DFT results

| Crystal | Symmetry | Theory | Remark | Bulk modulus B$_{0}$ [GPa] |
|---|---|---|---|---|
| V2Pd2C | R-3m | HSE06 | - | 208 |
| CrSnO2 | P63/mmc | PET-OMat-S (machine-learned potential) | - | 131 |
| ordered Sr$_{2}$As$_{0.5}$P$_{0.5}$ | Cmcm, orthorhombic | PET-OMAD-S (machine-learned potential) | - | 32 |
| MgNaAgSnS$_{4}$ | I$\bar{4}$, tetragonal | PBEsol | - | 47 |
| In$_{5}$N$_{2}$As$_{3}$ | I$\bar{4}$m2, tetragonal | PBEsol | - | 77 |
| Ga$_{3}$BNSb$_{3}$ | Amm2, orthorhombic | PET-OMAD-S (machine-learned potential) | - | 71 |
| Ni$_{5}$Pd$_{3}$Ag$_{2}$ | C2, monoclinic | PBEsol | doubtful: it relaxed to a cell whose proportions differ from the given one's by over 8% | 185 |
| Nb$_{3}$Ta$_{2}$Mo | Amm2, orthorhombic | PBEsol | - | 204 |